We ran HSE06 + spin-orbit coupling on holes in Cd2Sn2AsP3 (C2) and found that its Seebeck coefficient S at T = 300 K and doping concentration 1e+18 cm⁻³ is 420 μV K⁻¹, its Seebeck coefficient S at T = 300 K and doping concentration 1e+19 cm⁻³ is 246 μV K⁻¹, its Seebeck coefficient S at T = 300 K and doping concentration 1e+20 cm⁻³ is 120 μV K⁻¹ and its Seebeck coefficient S at T = 300 K and doping concentration 1e+21 cm⁻³ is 45 μV K⁻¹.
We ran HSE06 + spin-orbit coupling on negative charge carriers (e⁻) in HfSnS<sub>3</sub> (Pnma) and found that its Seebeck coefficient S at T = 300 K and doping concentration 1e+18 cm⁻³ is -562 μV K⁻¹, its Seebeck coefficient S at T = 300 K and doping concentration 1e+19 cm⁻³ is -365 μV K⁻¹, its Seebeck coefficient S at T = 300 K and doping concentration 1e+20 cm⁻³ is -180 μV K⁻¹ and its Seebeck coefficient S at T = 300 K and doping concentration 1e+21 cm⁻³ is -37 μV K⁻¹.
We ran r2SCAN + spin-orbit coupling on negative charge carriers (e⁻) in InSiTe (R-3m) (remark: The undoped crystal's own electrons and holes change the coefficient by 10 μV/K or more up to 10¹⁸ per cm³ at 600 K and up to 10¹⁹ at 900 K, and the second set's often at heavier doping and lower temperature too. Those values hang on the gap, and on giving electrons and holes the same relaxation time. r2SCAN usually makes a gap too narrow. HSE06 gives these bands a gap of 0.78 eV) and found that its Seebeck coefficient S at T = 300 K and doping concentration 1e+18 cm⁻³ is -372 μV K⁻¹, its Seebeck coefficient S at T = 300 K and doping concentration 1e+19 cm⁻³ is -187 μV K⁻¹, its Seebeck coefficient S at T = 300 K and doping concentration 1e+20 cm⁻³ is -109 μV K⁻¹ and its Seebeck coefficient S at T = 300 K and doping concentration 1e+21 cm⁻³ is -32 μV K⁻¹.
When negative charge carriers (e⁻) in Sr<sub>9</sub>Cu<sub>2</sub>Zn<sub>4</sub>O<sub>14</sub> (C2/m) is calculated with r2SCAN + spin-orbit coupling, the Seebeck coefficient S at T = 300 K and doping concentration 1e+18 cm⁻³ is -444 μV K⁻¹, the Seebeck coefficient S at T = 300 K and doping concentration 1e+19 cm⁻³ is -251 μV K⁻¹ and the Seebeck coefficient S at T = 300 K and doping concentration 1e+20 cm⁻³ is -92 μV K⁻¹.
We ran r2SCAN + spin-orbit coupling on holes in NaZr2(PO4)3 (R-3c) and found that its Seebeck coefficient S at T = 300 K and doping concentration 1e+18 cm⁻³ is 612 μV K⁻¹, its Seebeck coefficient S at T = 300 K and doping concentration 1e+19 cm⁻³ is 414 μV K⁻¹, its Seebeck coefficient S at T = 300 K and doping concentration 1e+20 cm⁻³ is 222 μV K⁻¹ and its Seebeck coefficient S at T = 300 K and doping concentration 1e+21 cm⁻³ is 66 μV K⁻¹.
When p-type carriers in NaAsS<sub>2</sub> (P2<sub>1</sub>/c) is calculated with HSE06 + spin-orbit coupling, the Seebeck coefficient S at T = 300 K and doping concentration 1e+18 cm⁻³ is 548 μV K⁻¹, the Seebeck coefficient S at T = 300 K and doping concentration 1e+19 cm⁻³ is 352 μV K⁻¹, the Seebeck coefficient S at T = 300 K and doping concentration 1e+20 cm⁻³ is 178 μV K⁻¹ and the Seebeck coefficient S at T = 300 K and doping concentration 1e+21 cm⁻³ is 84 μV K⁻¹.
We ran HSE06 + spin-orbit coupling on holes in Si2Se (Cmcm) and found that its Seebeck coefficient S at T = 300 K and doping concentration 1e+18 cm⁻³ is 408 μV K⁻¹, its Seebeck coefficient S at T = 300 K and doping concentration 1e+19 cm⁻³ is 217 μV K⁻¹ and its Seebeck coefficient S at T = 300 K and doping concentration 1e+20 cm⁻³ is 70 μV K⁻¹.
We ran r2SCAN + spin-orbit coupling on holes in rutile MgF2 (P42/mnm) and found that its Seebeck coefficient S at T = 300 K and doping concentration 1e+18 cm⁻³ is 639 μV K⁻¹, its Seebeck coefficient S at T = 300 K and doping concentration 1e+19 cm⁻³ is 441 μV K⁻¹, its Seebeck coefficient S at T = 300 K and doping concentration 1e+20 cm⁻³ is 248 μV K⁻¹ and its Seebeck coefficient S at T = 300 K and doping concentration 1e+21 cm⁻³ is 91 μV K⁻¹.
We ran r2SCAN + spin-orbit coupling on p-type carriers in InGeTaO<sub>6</sub> (P-31c) and found that its Seebeck coefficient S at T = 300 K and doping concentration 1e+18 cm⁻³ is 782 μV K⁻¹, its Seebeck coefficient S at T = 300 K and doping concentration 1e+19 cm⁻³ is 584 μV K⁻¹, its Seebeck coefficient S at T = 300 K and doping concentration 1e+20 cm⁻³ is 386 μV K⁻¹ and its Seebeck coefficient S at T = 300 K and doping concentration 1e+21 cm⁻³ is 198 μV K⁻¹.
When p-type carriers in BiGa<sub>2</sub>OF<sub>7</sub> (Imm2) is calculated with HSE06 + spin-orbit coupling, the Seebeck coefficient S at T = 300 K and doping concentration 1e+18 cm⁻³ is 734 μV K⁻¹, the Seebeck coefficient S at T = 300 K and doping concentration 1e+19 cm⁻³ is 536 μV K⁻¹, the Seebeck coefficient S at T = 300 K and doping concentration 1e+20 cm⁻³ is 337 μV K⁻¹ and the Seebeck coefficient S at T = 300 K and doping concentration 1e+21 cm⁻³ is 143 μV K⁻¹.
When holes in LiNbO3-type PbZnO3 (R3c) is calculated with r2SCAN + spin-orbit coupling (remark: The undoped crystal's own electrons and holes change the coefficient by 10 μV/K or more up to 10¹⁹ per cm³ at 300 K, up to 10²⁰ at 600 K and up to 10²¹ at 900 K, and the second set's often at heavier doping and lower temperature too. Those values, of which some even have their sign reversed, hang on the gap, and on giving electrons and holes the same relaxation time. r2SCAN usually makes a gap too narrow. HSE06 gives these bands a gap of 1.19 eV), the Seebeck coefficient S at T = 300 K and doping concentration 1e+18 cm⁻³ is 115 μV K⁻¹, the Seebeck coefficient S at T = 300 K and doping concentration 1e+19 cm⁻³ is 525 μV K⁻¹, the Seebeck coefficient S at T = 300 K and doping concentration 1e+20 cm⁻³ is 345 μV K⁻¹ and the Seebeck coefficient S at T = 300 K and doping concentration 1e+21 cm⁻³ is 167 μV K⁻¹.
We ran r2SCAN + spin-orbit coupling on negative charge carriers (e⁻) in cubic Mg<sub>2</sub>Ge (remark: The undoped crystal's own electrons and holes change the coefficient by 10 μV/K or more up to 10¹⁹ per cm³ at 600 K and up to 10¹⁹ at 900 K, and the second set's often at heavier doping and lower temperature too. Those values hang on the gap, and on giving electrons and holes the same relaxation time. r2SCAN usually makes a gap too narrow. HSE06 gives these bands a gap of 0.44 eV) and found that its Seebeck coefficient S at T = 300 K and doping concentration 1e+18 cm⁻³ is -422 μV K⁻¹, its Seebeck coefficient S at T = 300 K and doping concentration 1e+19 cm⁻³ is -230 μV K⁻¹, its Seebeck coefficient S at T = 300 K and doping concentration 1e+20 cm⁻³ is -82 μV K⁻¹ and its Seebeck coefficient S at T = 300 K and doping concentration 1e+21 cm⁻³ is -31 μV K⁻¹.